When the (001) facet of ordered In₀.₅Ga₀.₅S (C2/c) (11.9 Å film) is calculated with HISS (remark: doubtful: it includes the strain energy of another functional's geometry), the specific surface energy is 0.4 J m⁻².